Computed values

crystal; symmetry; system; functional; result
LaMn2Al2C; P4/mmm; neutral Mn vacancy, 24-atom cell; HSE06; "average DOS within approximately ±0.4 eV of the Fermi level 0.337 states/eV per atom; spin polarisation of the electronic states near the Fermi level -0.59 %; net magnetic moment of the simulation cell (spin only) 17.39 Bohr magnetons; maximum local spin moment 3.310 Bohr magnetons"
LaNi2Al5; #71; -; vdW-DF3-opt2; average DOS within approximately ±0.4 eV of the Fermi level 0.351 states/eV per atom
Fe2P-type dipalladium silicide; -; manganese replacing silicon (site 1 of 2), with 5.56% manganese; MS-PBEl; "average DOS within approximately ±0.4 eV of the Fermi level 0.262 states/eV per atom; spin polarisation of the electronic states near the Fermi level 3.43 %; net magnetic moment of the simulation cell (spin only) 4.747 Bohr magnetons; maximum local spin moment 4.154 Bohr magnetons"
SrAuP; #119; neutral oxygen interstitial defect, 30-atom supercell; vdW-DF2; average DOS within approximately ±0.4 eV of the Fermi level 0.180 states/eV per atom